Calculated properties

1. CrIrCo2 [Cmcm]: r2SCAN (remark: doubtful) density of states within about 0.2 eV of the Fermi level 0.623 states/eV per atom, spin polarisation near the Fermi level -54.53 %, largest spin moment on one atom 2.425 μB